First-principles data

Task: estimate the B2GP-PLYP-D3(BJ)//ωB97X-D3(BJ) result for the gas-phase dissociative ionization e⁻ + BH2(OMe) → BH(OMe) + H⁺ + 2 e⁻ (remark: not checked against measurements).
Answer: 0 K thermochemical threshold energy 17.94 eV

Q: What does PBEsol ΔSCF on HSE06 geometries give for an O atom (bonded to 3 Zr at 2.08 to 2.25 Å; 5.2 Å from the defect's centre; 4.4 Å into the amorphous ZrO2 from the interface) at an O vacancy (charge +2; 1.7 Å into the amorphous ZrO2 from the interface) in a stack of amorphous ZrO₂ on an amorphous Al₂O₃ substrate (remark: atoms' shifts narrowly missed their lab check; one small model of the interface; includes a wider rearrangement of the stack)?
A: The O 1s core-level shift relative to the same atom in the defect-free structure is 0.77 eV, the initial-state part of the defect-induced O 1s BE shift (same atom, with vs. without the defect) is 0.77 eV and the final-state component of the O 1s CLS vs. the same atom in the defect-free cell is 0.00 eV.

Task: estimate the r2SCAN+rVV10 result for a rearranged fluorinated (110)-oriented rutile TiO₂ surface with terminal and bridging F species, after adsorption of 5.2 × 10¹⁴ HF molecules/cm² (1.15 nm² supercell) (remark: a rebuilt layer, which a real surface needn't reach; sensitive to the slab's thickness).
Answer: number of severed backbonds in the slab cell 18

Task: estimate the HSE06 on r2SCAN geometries result for a Zn atom (bonded to 4 O; 2.89 Å from the defect) at interstitial H (charge -1; as H on metal; nearest metals In at 2.0 Å, In at 2.0 Å, Zn at 2.4 Å, Zn at 2.9 Å and In at 3.1 Å) in amorphous InGaZnO4 of low density (5.53 g/cm³) (remark: such values missed their lab check; a learned potential made the glass; usually not the lowest form at this charge).
Answer: ⁶⁷Zn quadrupolar coupling constant C_Q -14.1 MHz

Task: estimate the HSE06 result for a chromium interstitial defect in orthorhombic HfO₂ in No. 29.
Answer: closest chromium–oxygen distance, charge state +5 1.72 Å, closest chromium–oxygen distance, charge state +4 1.84 Å, closest chromium–oxygen distance, charge state +3 1.89 Å, closest chromium–oxygen distance, charge state +2 1.92 Å, closest chromium–oxygen distance, charge state +1 1.95 Å and closest chromium–oxygen distance, charge state 0 1.95 Å

Task: estimate the HISS result for a hydrogen interstitial defect in α-Al₂O₃ (total spin moment of 0 μB in the +1 charge state and 1 μB in the 0 charge state) (remark: one charge is never the lowest (negative U); from an extrapolated curve; such values missed their lab check).
Answer: Franck–Condon shift d_FC in charge state 0, from the geometry of charge state +1 4.66 eV

Q: What does rev-vdW-DF2 give for c-C(CH₂)CCHCHCH/Pt(111)?
A: The d(C_ads–Pt_surf), shortest is 1.97 Å and the longest intra-adsorbate C-C bond length is 1.51 Å.

Q: What does ωB97M-V/SMD//B3LYP-D4 give for the second transition state in the aqueous cleavage of the Si-C bond of Si(OH)3-CH2SiH3 (a cluster model of SiC or SiCO) by OH⁻ (4 further explicit waters, etchant at 1 mol/L, associative path; at this point: Si-C breaks and H transfer)?
A: The Wiberg bond index of the Si–C bond to the leaving group is 0.17, the net atomic charge of the silicon centre from intrinsic atomic orbitals is 1.89 e and the IAO partial charge of the leaving carbon atom is -1.25 e.

Task: estimate the ωB97M-V//ωB97X-D3(BJ) result for the gas-phase dissociation P(O)H → PH + O (remark: not checked against measurements).
Answer: BDE(0 K) 5.94 eV

Q: What does r2SCAN give for an In atom (bonded to 6 O at 2.17 to 2.25 Å) in amorphous 10:1:1 indium-gallium-zinc oxide (quenched sample no. 4, free of defects) (remark: such values missed their lab check, which had only other elements; a learned potential made the glass)?
A: The ¹¹⁵In nuclear quadrupole coupling constant (C_Q) is 154 MHz and the quadrupole asymmetry parameter η is 0.63.

Q: What does HSE06 on r2SCAN geometries give for a Zn atom (bonded to 5 O; 3.92 Å from the defect) at an O vacancy holding one H (charge +1; as H on metal; the missing O was bonded to 1 In, 1 Ga and 2 Zn; nearest metals Ga at 1.8 Å, Zn at 2.0 Å, In at 2.1 Å, Zn at 2.7 Å and Zn at 3.0 Å) in amorphous In-Ga-Zn oxide (In:Ga:Zn = 5:1:6) (remark: such values missed their lab check; a learned potential made the glass)?
A: The ⁶⁷Zn quadrupolar coupling constant C_Q is 21.9 MHz.

Task: estimate the r2SCAN with HSE06 band edges result for a substitutional selenium impurity in diamond-cubic Ge in No. 227 (remark: a further charge may be stable; a charge may not be stable; this method missed its lab check).
Answer: maximum stable charge state 2 e

Q: What does DLPNO-CCSD(T)/CBS//B3LYP-D4 plus ωB97M-V/SMD solvation give for the aqueous reaction H2O2 + GaCl2(PH2)(H2O) → H2O + GaCl2(OPH2)(H2O) (undissociated molecules at 1 mol/L in pure water, no explicit solvent) (remark: checked against only a few measurements)?
A: The ΔG at 25 °C is -333.8 kJ/mol.

Task: estimate the r2SCAN+rVV10 result for the reaction Ti(NMe2)4 → Ti(NMe2)3* + NMe2* (Ti(NMe2)4 = tetrakis(dimethylamido)titanium) at a full inhibitor layer of (dimethylamino)trimethylsilane (bound by SiMe3(NMe2) → SiC5H14N* + ½ H2; 1.9 per nm²) on bare Ru(0001) (1.57 nm² cell) (remark: not checked against measurements; the inhibitors move aside, over an unknown barrier; the top may be a constrained point on the way into the layer).
Answer: transition-state energy relative to the separated reactants 0.42 eV and E_TS(inhibited) − E_TS(uninhibited), each at its best site 3.41 eV

Q: What does r2SCAN-D4//ωB97X-D3(BJ) give for the reactant complex of the gas-phase abstraction HfI4 + H → HfI3 + HI (doublet) (remark: not checked against measurements; strong spin-orbit coupling is left out)?
A: The enthalpy relative to the separated reactants at 298 K is -44.7 kJ/mol.

Task: estimate the HSE06 result for a Ga dangling bond (backed by three As) with added Cl near the interface of Al2O3 on In0.5Ga0.5As(110) (0.8 Å into the In0.5Ga0.5As from interface 2, the lower (110) face of In0.5Ga0.5As against Al2O3) (remark: one site in one model; the site was built around H, so may be tight; a lower structure may be missing; the passivant also bonds to other atoms; includes a wider rearrangement of the stack; not checked against measurements).
Answer: dissociation energy for release of a free Cl atom, defect charge q = 0 in both initial and final states 4.71 eV, Cl binding energy E_b (free-atom reference, E_F at the In₀.₅Ga₀.₅As VBM, positive = bound) 3.49 eV, chlorine binding energy referenced to the isolated atom (Fermi energy at the center of the In₀.₅Ga₀.₅As bandgap, positive if favorable) 3.75 eV and BE w.r.t. free Cl atom (positive = bound, E_F at In₀.₅Ga₀.₅As CB edge) 4.01 eV